binary-encounter-Bethe (BEB) theory on G0W0 levels//ωB97X-D3(BJ) gives gaseous In(O)H (name: hydridooxoindium) (remark: this method missed its lab check) a maximum total electron-impact ionization cross section of 7.02 Å².
binary-encounter-Bethe (BEB) theory on G0W0 levels//ωB97X-D3(BJ) predicts that gaseous ClCN (name: cyanogen chloride) (remark: not checked against measurements) has an electron energy at the ionization cross section maximum of 80 eV.
HSE predicts that the Br_N defect in InN has a nearest-neighbour distance dNN of Br (neighbour: In), charge +2 of 2.63 Å and a Br off-site displacement, q = +2 of 0.13 Å.
PBEsol on HSE06 geometries gives Ag on Zn's site next to In on Zn's site in wurtzite ZnO (space group P63mc) (charge +1, spin 1/2, about C1 symmetry, nucleus: O with 3 Zn at 1.94 to 1.99 Å and 1 Ag at 2.06 Å, 2.06 Å from the atom with the most spin) a ¹⁷O isotropic hyperfine coupling constant of -9.73 MHz, a uniaxial hyperfine constant b of the oxygen-17 nucleus (A∥ = a + 2b) of -21.4 MHz, a ¹⁷O quadrupole coupling constant of -1.66 MHz and a spin density integrated over the atom's Voronoi cell of 0.134 electrons.
HSE06 ΔSCF on r2SCAN geometries predicts that the O atom (of those within 4 Å) whose 1s level changes most at an O vacancy (charge +2) in amorphous InGaZnO_x (In/Ga/Zn molar ratio 4/1/1) (remark: not checked against measurements; a learned potential made the glass; without the cell's charged background, about 0.2 eV higher per unit of positive charge; some sites include a lasting rearrangement of the glass) has a site-averaged O 1s CLS in 4-fold indium coordination (6 sites, site BE minus mean O BE in the defect-free film) of 0.32 eV and a ΔEB(O 1s) relative to the O average in the defect-free film (mean of the 4 sites coordinated to 1 In, 1 Ga and 1 Zn) of 0.23 eV.
binary-encounter-Bethe (BEB) theory on G0W0 levels//ωB97X-D3(BJ) gives gaseous AlCl2(Me-amd) (name: dichloro(N,N'-dimethylacetamidinato)aluminium) (remark: not checked against measurements) an electron energy at the ionization cross section maximum of 72 eV.
transition-state theory on r2SCAN+rVV10 gives the reaction Ta-N + CH3OH → Ta-OCH3 + H-N of one molecule with one Ta-N bond in a-Ta₃N₅ (a single bond of length 2.11 Å selected for low TS energy, target Ta bound to 6 N, departing N bound to 4 Ta at 95°, 119° and 148° from the bond) (remark: not checked against measurements; a learned potential made the glass; other bonds change too; the attacked bond doesn't fully break; no tunnelling or back reaction) a base-10 logarithm of the ZPE-inclusive rate prefactor in s⁻¹ at 25 °C of 14.4, a base-10 logarithm of the ZPE-inclusive rate prefactor in s⁻¹ at 400 °C of 13.8 and a base-10 logarithm of the ZPE-inclusive rate prefactor in s⁻¹ at 900 °C of 13.6.
DD-PBE0 on HSE06 geometries gives Ga on Sn's site next to a vacancy of O in rutile SnO2 (space group P42/mnm) (charge +2, spin 1/2, about Cs symmetry, nucleus: O with 1 Ga at 1.96 Å and 2 Sn at 2.11 Å, 2.74 Å from the atom with the most spin, mean of 2 alike) a ¹⁷O isotropic hyperfine coupling constant of -4.52 MHz, a uniaxial hyperfine constant b of the oxygen-17 nucleus (A∥ = a + 2b) of -5.64 MHz, a ¹⁷O quadrupole coupling constant of 6.50 MHz and a spin density integrated over the atom's Voronoi cell of 0.029 electrons.
r²SCAN predicts that monoclinic (P21/c) ZrO2 with Sc on 6.25% of the cation sites and Cl on 3.12% of the anion sites (stress-free, one quasi-random Zr30Sc2O62Cl2 cell) (remark: not checked against measurements) has an ε∞ (mean) of 4.92.
ωB97M-V/C-PCM//B3LYP-D4 gives the aqueous oxidation of the Ge-Si bond of GeH3-SiH3 (a cluster model of SiGe) by H2O2 with HF (3 further explicit waters, etchant at 1 mol/L, its parts already together, an alternative to the lowest path found, one-step oxidation) (remark: this method missed its lab check; ωB97M-V's barriers for Ge and SiGe are far above those from measured etch rates) a ΔG‡ at 25 °C (maximum rise in G from the reactants or any prior minimum) of 143.0 kJ mol⁻¹.
HSE predicts that wurtzite ZnO with Co on 25% of the cation sites (stress-free, one quasi-random Zn36Co12O48 cell, single domain) (remark: not checked against measurements; an electronic state is unsure) has an elastic stiffness coefficient c11 (Voigt notation) of 211 GPa, an elastic stiffness coefficient c12 (Voigt notation) of 123 GPa, an elastic stiffness coefficient c13 (Voigt notation) of 106 GPa, an elastic stiffness coefficient c33 (Voigt notation) of 214 GPa and an elastic stiffness coefficient c44 (Voigt notation) of 40 GPa.
PBEsol ΔSCF on r2SCAN+rVV10 geometries gives an F atom (in F5W; bonded to W, and to 2 La of the surface) of the adsorbed product of the step O-H* + WF6 → O-WF5* + HF on hydroxyl-terminated hexagonal La₂O₃(0001) with a surface OH density of 10.0 nm⁻² (surface concentration Γ = 0.83 nm⁻²) (remark: not checked against measurements; one of several forms of this termination; the surface is metastable, as it has a lower form; the product may have lower forms; a little less sure, as it converged slowly) a F 1s core-electron binding energy shift (ΔCEBE) relative to F bound to W in an isolated WF₆ molecule of -5.43 eV.